DFT results

With r2SCAN+U, we obtain for triclinic Sr16Mn7GeMo8O48 (P-1) an energy of formation of -2.61 eV/atom. Calculations on tetragonal AuCd8Zn7Sn16Sb32 (P-4) with r2SCAN+rVV10 yield an energy of formation of -0.05 eV/atom. Calculations on monoclinic Sr2ZnTeO6 (C2/m) with r²SCAN yield an energy of formation of -2.23 eV/atom. Calculations on trigonal ordered Hf0.5Zr1.5C (P-3m1) (spin polarisation off) with r²SCAN yield an energy of formation of -0.70 eV/atom. Calculations on orthorhombic LiSr2InGe2 (Pnma) with r2SCAN+rVV10 yield an energy of formation of -0.66 eV/atom. With r²SCAN, we obtain for MoRu4Al3 (I4/mmm) an energy of formation of -0.63 eV/atom. With r²SCAN, we obtain for Hg8Se7S (F-43m) an energy of formation of -0.25 eV/atom. Calculations on CaMg3O4 (Cmmm) with r²SCAN yield an energy of formation of -2.94 eV/atom. Calculations on hexagonal W2AlC (P6_3/mmc) with r²SCAN yield an energy of formation of 0.04 eV/atom. With r2SCAN+rVV10, we obtain for paraelectric K2SeO4 an energy of formation of -1.60 eV/atom. Measurements on it find a formation enthalpy of -1110 kJ/mol (298 K). Calculations on cubic Pr2PtZn (Fm-3m) with r²SCAN yield an energy of formation of -0.68 eV/atom. With r2SCAN+rVV10, we obtain for CsZnInSe3 (Cmcm) an energy of formation of -1.00 eV/atom.